{"formula": "Au4GeZn", "sg": "Fddd", "case": "(010)-oriented surface, 8.9 Å thin film", "xc": "r²SCAN", "DOS near E_F (about ±0.2 eV) [states/eV per atom]": 0.366}